Calculated properties

a single Cu adatom at a B step (with a triangular microfacet), with Ag in every second site of its edge, of Cu(111)
functional: transition-state theory on RPBE with r²SCAN+rVV10's prefactor
remark: the same calculation in r2SCAN+rVV10 missed its lab check on barriers; the adatom is metastable, as it's lower once it enters or rearranges the surface; the added element's arrangement is assumed
hopping rate per path for step descent at 25 °C: 1100 s⁻¹
hopping rate per path for step descent at 100 °C: 86000 s⁻¹
hopping rate per path for step descent at 250 °C: 1.2e+07 s⁻¹
hopping rate per path for step descent at 400 °C: 1.9e+08 s⁻¹